First-principles data

Within DFT-r2SCAN, AlGa3Pd4Sr2 [#115] is found to have a ħω_max of 31 meV.